First-principles data

formula & symmetry & case & method & remark & largest single-site spin moment (m$_{max}$) [μB] \\
\hline
hafnium germanate (HfGeO$_4$) & I4$_1$/a & ruthenium incorporated on the hafnium sublattice, 12.5% Ru-doped & HSE06 hybrid DFT & doubtful: differences from other cells or methods may come from unequal k-meshes, smearings or other settings & 1.396 \\
rubidium hexafluororuthenate(V) (RbRuF$_6$) & R-3m & (11-20)-oriented surface, 11.7 Å thick film & SOGGA & - & 2.068 \\
K3MoSe4 & I-43m & - & HSEsol & - & 0.840 \\
Pd$_2$Co$_3$Fe$_5$ & P4/mmm & (101)-oriented surface, 8.1 Å thick film & HSE06 hybrid DFT & doubtful: the result may have an error that comes from the set-up or the analysis & 3.492 \\